According to r2SCAN+rVV10 with HSE06 band edges, a Zn (10$\bar{1}$0) contact to arsenene monolayer (remark: this method failed a lab check: a barrier's change between two contacts, against spectra) has an electron injection barrier of 0.767 eV and a hole injection barrier of 1.34 eV.